Calculated properties

Formula	Symmetry	System	Theory	Remark	Result	lab value
Fe₂PtNi	Pmmm	-	DFT-r2SCAN	-	N(E) within ~0.2 eV of EF 0.582 states/eV per atom; average Fermi velocity 4.645 10⁵ m/s; spin polarization around the Fermi energy -51.63 %; largest local spin magnetic moment μ_spin 3.027 μB	-
MoP2	Cmc21	-	DFT-r2SCAN	-	N(E) within ~0.2 eV of EF 0.159 states/eV per atom	-
Cu2Sb2Se5	-	sheet, -2% biaxial strain in its plane	WC	-	N(E) within ~0.2 eV of EF 0.587 states/eV per atom	-
Ca₂FeNbO₆	P4/mmm	-	DFT-PBEsol	-	N(E) within ~0.2 eV of EF 0.291 states/eV per atom; spin polarization around the Fermi energy -56.14 %	-
NbPt₂S₂Te₄	P3m1	-	PBE+D3(BJ)	-	N(E) within ~0.2 eV of EF 0.569 states/eV per atom	-
Mg3Bi	Pm-3m	-	DFT-PBEsol	-	N(E) within ~0.2 eV of EF 0.376 states/eV per atom; average Fermi velocity 10.32 10⁵ m/s; Hill shear modulus 15.02 GPa; Young's modulus (Voigt–Reuss–Hill average) 40.40 GPa; elastic modulus C11 55.99 GPa; elastic modulus C12 37.02 GPa	-
Ru3SnC	Pm-3m	on the lattice of Mn3SnC	optB86b-vdW	-	N(E) within ~0.2 eV of EF 0.244 states/eV per atom	-
WVO4	Cmmm	+2% biaxial strain in the (001) plane	r2SCAN+rVV10	-	N(E) within ~0.2 eV of EF 0.525 states/eV per atom	-
Hf2VCN2	Imm2	-4.5% biaxial strain in the (010) plane	DFT-r2SCAN	not the ground state; doubtful	N(E) within ~0.2 eV of EF 0.454 states/eV per atom; E_strained − E_unstrained 99.46 meV/atom; average in-plane normal stress (+ tensile, − compressive) -36.62 GPa	-
In₄PO₄I	C2/m	uniaxially strained by +3% along [100]	DFT-r2SCAN	doubtful: the average over energy may be far from the value at the Fermi level itself, and can even change the other way	N(E) within ~0.2 eV of EF 0.294 states/eV per atom	-
CoFe	P6̄m2	(0001) in-plane biaxial strain of -1.5%, no out-of-plane cell relaxation	DFT-r2SCAN	-	N(E) within ~0.2 eV of EF 0.955 states/eV per atom; average Fermi velocity 3.339 10⁵ m/s; spin polarization around the Fermi energy -73.46 %; largest local spin magnetic moment μ_spin 2.756 μB; E_strained − E_unstrained 8.891 meV/atom; average in-plane normal stress (+ tensile, − compressive) -8.337 GPa	unstrained CoFe (ordered CsCl type, Pm-3m): ordered moment = 3.05 μB (for Fe, approximate)
Ge₂SbGaTe₅	P3m1	(0001) in-plane biaxial strain of -1.5%, no out-of-plane cell relaxation	vdW-DF-cx	-	N(E) within ~0.2 eV of EF 0.302 states/eV per atom	-
MnCoNi₂	F4̄3m	-	revPBE	-	N(E) within ~0.2 eV of EF 1.393 states/eV per atom; average Fermi velocity 1.543 10⁵ m/s; spin polarization around the Fermi energy -60.11 %; largest local spin magnetic moment μ_spin 3.166 μB	-
InAu₃	Fm3̄m	-	DFT (LDA)	-	N(E) within ~0.2 eV of EF 0.282 states/eV per atom	-
CuZnO2	P-4m2	-	DFT-PBEsol	-	N(E) within ~0.2 eV of EF 0.643 states/eV per atom; average Fermi velocity 1.936 10⁵ m/s; spin polarization around the Fermi energy -32.67 %; Hill shear modulus 28.78 GPa; Young's modulus (Voigt–Reuss–Hill average) 80.99 GPa; elastic modulus C11 198.1 GPa	-
Pd₂Cu₂InSnBi₂	P3m1	sheared by +2.25% between the [11̄00] and [0001] axes	DFT-PBEsol	-	N(E) within ~0.2 eV of EF 0.353 states/eV per atom; E_strained − E_unstrained 1.607 meV/atom; stress in shear 1.127 GPa	-